Calculated properties

crystal; space group; functional; C44 [GPa]; Poisson's ratio νH in the Hill approximation; empirically estimated Vickers hardness [GPa]; polycrystalline longitudinal sound velocity [km s⁻¹]; polycrystalline transverse sound velocity [km s⁻¹]; Debye characteristic temperature from elastic data [K]
cubic Al₄P₃N; P4̄3m, cubic; DFT-PBE; 72.08; 0.261; 8.520; 8.318; 4.733; 601.0